| crystal | space group | functional | remark | calculated VBM–CBM gap [eV] |
|---|---|---|---|---|
| MnIr | Cmmm | optB86b-vdW | not the ground state | 0.0 |
| Mg₃Rh₂PtIn₃ | P6̄2m, #189 | MS2 | - | 0.0 |
| PbCd₄Te₂Se₃ | Cm, #8 | DFT-HSE06 | - | 1.9 |
| gadolinium oxyfluoride | P4/nmm, #129 | LDA+U | - | 2.1 |